Computed values

We ran r2SCAN+U on Ni2MnGeO6 (space group R3) (at 600 K) and found that its lattice thermal conductivity (a) is 7.5 W/(m K), its lattice thermal conductivity (b) is 7.5 W/(m K) and its lattice thermal conductivity (c) is 7.5 W/(m K).